First-principles data

At the rev-vdW-DF2 level, BCl₃ adsorbed on the clean RuAl(110) surface (coverage 1.00 per nm², reacted: split into BCl2 (on Ru) and Cl (on Al and Ru), 1 B-Cl bond opened) (remark: the same calculation in r2SCAN+rVV10 missed its lab check; other products may be lower) shows a reactive adsorption energy relative to the gas-phase molecule (negative = exothermic) of -2.41 eV. At the r²SCAN+rVV10 level, acetylacetone (enol) adsorbed on bare rutile SnO2(110) (coverage 0.78 per nm², reacted: split into C5H7O2 (on Sn) and H (on O), 1 O-H bond opened) (remark: depends on the slab's thickness; other products may be lower) shows a reactive adsorption energy relative to the gas-phase molecule (negative = exothermic) of -3.22 eV. At the r²SCAN+rVV10 level, SiMe3(NHSiMe3) adsorbed on bare W(110) (coverage 0.88 per nm², reacted: split into Si2C5H16N (on W) and CH3 (on W), 1 Si-C bond opened) (remark: this method missed its lab check; other products may be lower) shows a reactive adsorption energy relative to the gas-phase molecule (negative = exothermic) of -2.49 eV. According to rev-vdW-DF2//r²SCAN+rVV10, MoO₂Cl₂/fluorinated w-ZnO(101̄0) (11.9 F nm⁻²) (coverage 0.75 per nm², reacted: split into MoO2Cl (on F, O and Zn) and Cl (on Zn), 1 Mo-Cl bond opened) (remark: not checked against measurements; the surface is metastable, as it has a lower form; other products may be lower) has a reactive adsorption energy relative to the gas-phase molecule (negative = exothermic) of -1.02 eV. According to r²SCAN+rVV10, AlH3(NMe3) adsorbed on Ir(111), with a quarter layer of O in fcc hollows (2×2) (coverage 0.98 per nm², reacted: split into AlC3H11N (on Ir and O) and H (on Ir), 1 Al-H bond opened) (remark: not checked against measurements; other products may be lower) has a reactive adsorption energy relative to the gas-phase molecule (negative = exothermic) of -5.28 eV. According to r²SCAN+rVV10, GeCl₄/Si(100)-(2×1)-H (one H bonded to each dimer atom) (coverage 0.85 per nm², reacted: split into GeCl3 (on Si) and Cl (on Si), 1 Ge-Cl bond opened) (remark: not checked against measurements; other products may be lower) has a reactive adsorption energy relative to the gas-phase molecule (negative = exothermic) of -0.79 eV. At the r²SCAN+rVV10 level, TaCl5 adsorbed on hydroxylated bixbyite Y2O3(111), with 3.1 bridging OH per nm² (coverage 0.52 per nm², reacted: split into TaCl4 (on O and Y) and Cl (on Y), 1 Ta-Cl bond opened) (remark: not checked against measurements; other products may be lower) shows a reactive adsorption energy relative to the gas-phase molecule (negative = exothermic) of -4.62 eV. According to RPBE-D3//r²SCAN+rVV10, ZnEt2 adsorbed on amorphous Al2O3 with 7.2 OH per nm² (coverage 0.45 per nm², reacted: split into ZnC2H5 (on O) and C2H5 (on Al), 1 Zn-C bond opened) (remark: not checked against measurements; one small patch, and a learned potential made the glass; the surface is metastable, as it has a lower form; other products may be lower) has a reactive adsorption energy relative to the gas-phase molecule (negative = exothermic) of -1.17 eV. According to ωB97M-V//r²SCAN+rVV10, SiH(NMe2)3 adsorbed on bare AlN(10-10) (coverage 1.08 per nm², reacted: split into SiC4H13N2 (on Al and N) and C2H6N (on Al), 1 Si-N bond opened) (remark: not checked against measurements; other products may be lower) has a reactive adsorption energy relative to the gas-phase molecule (negative = exothermic) of -4.39 eV. According to rev-vdW-DF2, N₂O/O-terminated TiN(111), O filling the next N layer, one in three O bearing H (coverage 1.08 per nm², reacted: split into N2 (unbound) and O (on Ti), 1 N-O bond opened) (remark: not checked against measurements; an idealized termination; other products may be lower) has a reactive adsorption energy relative to the gas-phase molecule (negative = exothermic) of -2.94 eV. According to vdW-DF2, SiMeCl3 adsorbed on bare NiAl(110) (coverage 1.08 per nm², reacted: split into SiCH3Cl2 (on Ni) and Cl (on Al and Ni), 1 Si-Cl bond opened) (remark: the same calculation in r2SCAN+rVV10 missed its lab check; other products may be lower) has a reactive adsorption energy relative to the gas-phase molecule (negative = exothermic) of -0.66 eV. At the ωB97M-V//r²SCAN+rVV10 level, adsorbed CF₂ on clean anatase-TiO₂(101) (coverage 0.86 per nm², reacted: split into CF (on O and Ti) and F (on Ti), 1 C-F bond opened) (remark: not checked against measurements; other products may be lower) shows a reactive adsorption energy relative to the gas-phase molecule (negative = exothermic) of -2.27 eV. At the HSE06-D3//r²SCAN+rVV10 level, CF₂/Ge(100)-(2×1)-H (one H bonded to each dimer atom) (coverage 0.78 per nm², reacted: CHF2 (with H from the surface, on Ge)) (remark: not checked against measurements; other products may be lower) shows a reactive adsorption energy relative to the gas-phase molecule (negative = exothermic) of -2.71 eV. At the vdW-DF2 level, clean c-TaN(100) substrate, distorted, after SiH₂I₂ adsorption (coverage 0.65 per nm², reacted: split into SiH2I (on Ta) and I (on Ta), 1 I-Si bond opened) (remark: the same calculation in r2SCAN+rVV10 missed its lab check; the thin slab distorts; the surface is metastable, as it has a lower form; other products may be lower) shows a reactive adsorption energy relative to the gas-phase molecule (negative = exothermic) of -2.99 eV. According to rev-vdW-DF2, TaF₅ on clean C54-TiSi₂(001) (coverage 0.64 per nm², reacted: split into TaF4 (on Si and Ti) and F (on Ti), 1 Ta-F bond opened) (remark: not checked against measurements; the thin slab distorts; counts from the monomer, though the vapour can be largely dimers; the surface is metastable, as it has a lower form; other products may be lower) has a reactive adsorption energy relative to the gas-phase molecule (negative = exothermic) of -3.41 eV. According to vdW-DF2, AlHMe2 adsorbed on bare Ru(0001) (coverage 0.99 per nm², reacted: split into AlCH4 (on Ru) and CH3 (on Ru), 1 Al-C bond opened) (remark: the same calculation in r2SCAN+rVV10 missed its lab check; counts from the monomer, though the vapour can be largely dimers; other products may be lower) has a reactive adsorption energy relative to the gas-phase molecule (negative = exothermic) of -1.96 eV. At the ωB97M-V//r²SCAN+rVV10 level, F2 adsorbed on a free monolayer of MoS2, with one top S in 16 missing (coverage 0.72 per nm², reacted: split into 2 × F (on Mo), 1 F-F bond opened) (remark: not checked against measurements) shows a reactive adsorption energy relative to the gas-phase molecule (negative = exothermic) of -5.07 eV. According to RPBE-D3//r²SCAN+rVV10, ZrCp(NMe2)3 adsorbed on amorphous SiO2 with 4.1 OH per nm² (coverage 0.69 per nm², reacted: ZrC11H24N3 (with H from the surface, on O)) (remark: the same calculation in r2SCAN+rVV10 missed its lab check; one small patch, and a learned potential made the glass; the surface is metastable, as it has a lower form; other products may be lower) has a reactive adsorption energy relative to the gas-phase molecule (negative = exothermic) of -2.09 eV. According to HSE06-D3//r²SCAN+rVV10, MoO2Cl2 adsorbed on Si0.5Ge0.5(100)-(2×1), with one H on each dimer atom (coverage 0.82 per nm², reacted: split into MoOHCl2 (with H from the surface, on Ge) and O (on Si), 1 Mo-O bond opened) (remark: not checked against measurements; one random arrangement of the alloy; other products may be lower) has a reactive adsorption energy relative to the gas-phase molecule (negative = exothermic) of -1.54 eV. At the r²SCAN+rVV10 level, the β-Si₃N₄(0001) surface bearing 6.0 NH₂ and 6.0 NH per nm², with adsorbed HI (coverage 0.67 per nm², reacted: split into I (unbound) and H (on N), 1 I-H bond opened) (remark: not checked against measurements; other products may be lower) shows a reactive adsorption energy relative to the gas-phase molecule (negative = exothermic) of -1.30 eV. According to RPBE, SiH₄(ads) on the clean (001) surface of tetragonal W₂N isotypic with β-Mo₂N (coverage 0.68 per nm², reacted: split into SiH (on W) and 3 × H (on W), 3 Si-H bonds opened) (remark: the same calculation in r2SCAN+rVV10 missed its lab check; the surface is metastable, as it has a lower form) has a reactive adsorption energy relative to the gas-phase molecule (negative = exothermic) of -2.95 eV. According to ωB97M-V//r²SCAN+rVV10, GeCl4 adsorbed on amorphous HfO2 with 6.7 OH per nm² (coverage 0.84 per nm², reacted: split into GeCl3 (on O) and Cl (on Hf), 1 Ge-Cl bond opened) (remark: not checked against measurements; one small patch, and a learned potential made the glass; other products may be lower) has a reactive adsorption energy relative to the gas-phase molecule (negative = exothermic) of -1.55 eV. At the vdW-DF2 level, XeF₂ adsorbed on the bare (111) facet of Rh (coverage 1.01 per nm², reacted: split into Xe (on Rh) and 2 × F (on Rh), 2 Xe-F bonds opened) (remark: the same calculation in r2SCAN+rVV10 missed its lab check) shows a reactive adsorption energy relative to the gas-phase molecule (negative = exothermic) of -3.99 eV. At the rev-vdW-DF2 level, acetone adsorbed on Co(0001), with a full layer of H in fcc hollows (coverage 1.19 per nm², reacted: C3H7O (with H from the surface, on Co)) (remark: not checked against measurements; other products may be lower) shows a reactive adsorption energy relative to the gas-phase molecule (negative = exothermic) of -0.65 eV.